DFT results

With B2GP-PLYP-D3(BJ)//ωB97X-D3(BJ), we obtain for the gas-phase dissociative electron attachment e⁻ + InMeF(dmp) → InMeF + dmp⁻ (dmp: 3-dimethylaminopropyl) (remark: not checked against measurements) an E_th (thermochemical, 0 K) of 3.43 eV.
With rev-vdW-DF2//r2SCAN+rVV10, we obtain for (cyclopentadienyl)tris(dimethylamido)hafnium adsorbed on a full inhibitor layer of butanoic acid (bound by nPrCOOH + NH2* → C4H7O2* + NH3; 4.3 per nm²) on amorphous Si3N4 surface with 4.3 NH2 nm⁻² and 4.3 NH nm⁻² (1.16 nm² surface unit cell) (remark: not checked against measurements; one patch of a glass that a learned potential made; the slab has a lower form) an energy of molecular adsorption, with negative values meaning bound of -0.78 eV.
Calculations on vacancy-compensated Fe-doped Hf0.5Zr0.5O2 (monoclinic, P21/c) with 6.25% Fe on cation sites and 1.56% vacancies on O sites (zero pressure, one Hf15Zr15Fe2O63 SQS) with PBEsol (remark: not checked against measurements) yield an ε_∞ (mean) of 5.28.
With ωB97M-V//ωB97X-D3(BJ), we obtain for gaseous ZnMe(NHtBu) (name: (tert-butylamido)(methyl)zinc) an energy of the relaxed cation relative to the cation at the neutral geometry of -0.21 eV.
Calculations on the capture of a free electron by vapor-phase InCl(NH2)2 with dissociation to InCl(NH2)⁻ + NH2 with PBE0-D3(BJ)//ωB97X-D3(BJ) (remark: not checked against measurements) yield an E_th (thermochemical, 0 K) of 0.39 eV.
With ωB97X-D3(BJ), we obtain for gaseous ZrCl2(NEtMe) (name: dichloro(ethylmethylamido)zirconium) an energy of zero-point vibrations of 3.079 eV.
Calculations on Td-IrNbTe4 (crystal structure from r²SCAN, cell edges a, b, c in order of increasing length) with HSE06 (remark: without dispersion, so weakly bound layers or chains may lie too far apart; its Fermi surface is small, so slight doping could change this greatly; this method found a gap on its coarse mesh, which may be false) yield an a-axis ρ₀λ figure of merit in the constant-mean-free-path approximation of 144 ×10⁻¹⁶ Ω m², a (ρ₀λ)_b, constant mean free path of 2630 ×10⁻¹⁶ Ω m², a ρ₀λ product along c (constant mean free path approximation) of 1350 ×10⁻¹⁶ Ω m² and a ρλ (constant λ, from direction-averaged σ) of 371 ×10⁻¹⁶ Ω m².
Calculations on the aqueous cleavage of the In-O bond of In(OH)2(H2O)-OSi(OH)3 (a cluster model of a silicate of In) by F⁻ (3 further explicit waters, etchant at 1 mol/L, an alternative to the lowest path found, a path on which the metal first binds the new group) with ωB97M-V/SMD//B3LYP-D4 (remark: this method missed its lab check; the metal has fewer neighbors than in many solids, so may react far more easily than its film; the metal may hold too few waters; ωB97M-V's barriers on metals are below measured ones; forms with a further bridge, which can be much lower, were left out) yield a Gibbs free energy barrier at 25 °C (largest rise from the reactants or any preceding minimum) of 39.4 kJ/mol.
Calculations on a free-standing Hf0.5Zr0.5O2 slab (parent phase: tetragonal P42/nmc, orientation: (001), cation layers: 2) (indexed with a = 3.6 Å, b = 3.6 Å, c = 5.2 Å, alternating Hf/Zr planes, unpassivated, symmetry imposed) with HSE06 on r2SCAN+rVV10 geometries (remark: this method missed its lab check; keeps its phase only while its symmetry is held; the k-mesh can miss a band edge) yield an ionization energy (IE) from the bulk VBM to the mean vacuum level of the two faces of 8.20 eV.
Calculations on an S atom (bonded to H and C, and to Ga of the surface) of intact adsorbed EtSH on bare GaAs(110) surface (adsorbed at an areal density of 0.74/nm²) with r2SCAN ΔSCF on r2SCAN+rVV10 geometries (remark: its lab check passed, but had no case like this) yield a S 2p3/2 binding energy (referenced to the vacuum level of the adsorbate-free surface, calibrated to one measured line) of 168.55 eV.
Calculations on gaseous InMe2(SiH3)⁺ (doublet, cation of: dimethyl(silyl)indium) with ωB97X-D3(BJ) yield a distance from central In to ligand C of 2.099 Å, a distance between the indium and silicon atoms of 2.895 Å, a C–In–C interatomic angle of 162 degrees, a θ_min(C–In–Si) of 97 degrees and a θ_max(C–In–Si) of 101 degrees.
Calculations on the Pd(Si) defect in orthorhombic Si2Ti (space group No. 70) with RPBE on r2SCAN geometries (remark: not checked against measurements) yield a heat of solution of palladium (references: bulk Pd and bulk Si) of 1.03 eV.